{"compound": "uncovered TiN(100) compared with amorphous SiO₂ having an OH density of 4.1 nm⁻²", "system": "initial uptake of (1-ethyl-1,4-cyclohexadiene)(ethylbenzene)ruthenium after the inhibitor trimethoxy(propyl)silane (100 Pa; a layer with a one-molecule gap in each cell wherever it stays), precursor at 10 Pa", "method": "transition-state theory on optB88-vdW//r²SCAN+rVV10 (no better than guessing on published processes)", "remark": "r2SCAN+rVV10 missed its lab check on sticking probabilities; first steps on ideal surfaces, not a film's selectivity; one patch of a glass that a learned potential made; the reference surface relaxed to a lower form; the slab has a lower form; this approach missed its lab check on selectivity; uptake on SiO2 is rough; uptake on TiN(100) may be too low", "log10(rate on TiN(100) / rate on SiO₂) at 150 °C": -2.6}